Calculated properties

When Ge₄TeSe₃ [R3m, No. 160] is calculated with PET-OMAD-S (machine-learned potential) (remark: without LO-TO splitting), the top optical phonon is 156 cm⁻¹.

When Ta₂HfTiO₈ [Immm, No. 71] is calculated with MACE-MPA-0 (machine-learned potential) (remark: without LO-TO splitting), the top optical phonon is 664 cm⁻¹.

When TaTiGe2Si2 [F222] is calculated with MACE-MPA-0 (machine-learned potential) (remark: without LO-TO splitting), the top optical phonon is 327 cm⁻¹.

We ran DFT-PBEsol on LaYO₃ [P3m1, No. 156] (at 20 GPa) (remark: without LO-TO splitting) and found that its top optical phonon is 546 cm⁻¹.

When CoPtNi₆Si₈ [Pm, No. 6] is calculated with PET-OMat-S (machine-learned potential) (remark: without LO-TO splitting), the top optical phonon is 432 cm⁻¹.

We ran rigid-ion Morse (force field) on BaSr₂MgGe₂O₈ [P3̄m1, No. 164] (on the lattice of BaSr2MgSi2O8) (remark: without LO-TO splitting) and found that its top optical phonon is 978 cm⁻¹.

When double perovskite Cs₂CuInBr₆ is calculated with DFT-PBE (remark: without LO-TO splitting), the top optical phonon is 144 cm⁻¹.

We ran SevenNet-l3i5 (machine-learned potential) on CoPd₂Si₆ [P3̄m1, No. 164] (remark: doubtful: it relaxed to a cell whose proportions differ from the given one's by over 8%; without LO-TO splitting) and found that its top optical phonon is 382 cm⁻¹.

When HfTiN₂ [P4/mmm, No. 123] (at 4 GPa) is calculated with DFT-PBEsol (remark: without LO-TO splitting), the top optical phonon is 590 cm⁻¹.

We ran MACE-MPA-0 (machine-learned potential) on BaSc₂ZrS₄ [C2/m, No. 12] (remark: without LO-TO splitting) and found that its top optical phonon is 312 cm⁻¹.

When TiGe2O6 [C222] is calculated with rigid-ion Morse (force field) (remark: without LO-TO splitting), the top optical phonon is 1039 cm⁻¹.

When NbSi₅C₆ [P3m1, No. 156] is calculated with GFN1-xTB (tight binding) (remark: without LO-TO splitting), the top optical phonon is 822 cm⁻¹.